Formula  Space group  Case  observed  Functional  Work function [eV]
Mg2Sn5Te8  P-3m1  (0001) surface  -  r²SCAN  6.17
ScReC2  P63/mmc  (10-11) surface  -  r²SCAN  3.91
Ta2NiRhBe2  Cmcm  (111) surface, no spin  -  r²SCAN  4.33
SrLa₄NiS₄ (010) surface  Cmcm, #63  spin polarization neglected  -  PBEsol  2.01
fcc Fe (110) surface  Fm3̄m, #225  -  Fe (γ, Fm-3m): work function 4.68 eV (photoelectric)  r²SCAN  3.85
ThRh  Cmcm  (111) surface  -  r²SCAN  3.35
Pt2Ge  P63/mmc  (0001) surface  -  r²SCAN  4.99
TiNi₁₂Zn₃ (111) surface  Im3̄m, #229  -  -  r²SCAN  4.78
Sc2SbS  Pnma  (101) surface  -  r²SCAN  3.70
Zr3Au2N2  R-3m  (10-17) surface  -  r²SCAN  3.49
A15 Mo₃Ir (210) surface  -  -  -  PBEsol  4.58
BaSrSb (001) surface  I4/mmm, #139  -  -  r²SCAN+rVV10  1.56
CaMnPt₆Al₂ (116) surface  I4/mmm, #139  -  -  r²SCAN  4.23
ThRuZnH2  P63/mmc  (11-24) surface  -  PBEsol  3.81
Ni₈Ir₁₈Au (310) surface  Immm, #71  spin polarization neglected  -  r²SCAN  5.07
ZrNi₄In (110) surface  F4̄3m, #216  -  -  r²SCAN  4.27